Calculated properties

r2SCAN+U run on tetragonal Ni2MgO4 (No. 88) finished: Ni local moment = 0.97 μ_B
r2SCAN+U run on trigonal RuCoLaO6 (No. 149) finished: Co local moment = -0.09 μ_B, Ru local moment = 1.14 μ_B, O local moment = 0.07 μ_B